First-principles data

According to PBEsol, orthorhombic SrMgPd [Pnma, no. 62] has a volume of 24.1 Å³/atom.
According to vdW-DF2, cubic TaRu₂Fe [Fm3̄m, no. 225] has a volume of 15.7 Å³/atom.
At the PET-OMat-S (machine-learned potential) level, Fe2Co3Pd2 [C2/m] shows a volume of 12.5 Å³/atom.
At the PBEsol level, CoPt2Al4 [P2/m] shows a volume of 14.3 Å³/atom.